Compound & Space group & Case & Functional & Remark & Result \\
\hline
La$_4$PtSeTeS & No. 74 & - & rMS-RPBEl & - & density of states within about 0.4 eV of the Fermi level 0.680 states/eV per atom \\
U2Cu2As3O & P4/nmm & La substituting for U (12-fold site), 25% La & DFT (PBEsol) & - & lattice constant a 3.880 Å; lattice constant c 17.92 Å; mean distance from the doped site to its 12 nearest neighbours 3.164 Å; change in volume per atom 3.010 % \\
WNb$_2$HfC$_4$ & Cm & - & hybrid DFT (HSE06) & - & formation energy -0.58 eV per atom \\
Ru$_6$NbTa$_2$Ti$_3$ & P4mm & neutral vacant Ta site (next to 8 Ru, 4 Ta and 2 Ti), supercell size: 24 atoms & hybrid DFT (HSE06) & - & density of states within about 0.4 eV of the Fermi level 0.236 states/eV per atom \\
TiSi2 & P3212 & Al substituting for Ti, 1 in 9 & HISS+SOC & doubtful: the average over energy may be far from the value at the Fermi level itself, and can even change the other way & density of states within about 0.4 eV of the Fermi level 0.275 states/eV per atom \\
PdAuSnBi & P3m1 & (11-20) surface, 4.3 Å film & DFT (PBEsol) & - & density of states within about 0.2 eV of the Fermi level 0.532 states/eV per atom \\
CuNiBa$_6$ & P$\bar{3}$1c & - & DFT (PBEsol) & without LO-TO splitting & highest zone-center phonon 111 cm⁻¹ \\
ZrHf$_2$C$_3$(1 1 0) surface & I4/mmm & 6.9 Å thick & DFT (PBEsol) & - & density of states within about 0.2 eV of the Fermi level 0.188 states/eV per atom \\
Pd$_9$Ta$_2$Te & P4/mmm & neutral O at an interstitial site, supercell size: 24 atoms & MS-B86bl & - & density of states within about 0.4 eV of the Fermi level 0.429 states/eV per atom \\
Cu2Co2Al7 & C2/m & - & DFT (r2SCAN) & - & density of states within about 0.4 eV of the Fermi level 0.330 states/eV per atom \\
La$_8$SiBi$_5$ & I$\bar{4}$ & neutral vacant La site (8-fold site), 28-atom cell, chemical potentials of the pure elements & MACE-MPA-0 (machine-learned potential) & - & formation energy 1.73 eV \\
Sc6Al2CO & Fm-3m & Zn substituting for Al, 1 in 8 & DFT (r2SCAN) & - & lattice constant a 8.864 Å; mean distance from the doped site to its 12 nearest neighbours 3.125 Å; change in volume per atom -0.150 % \\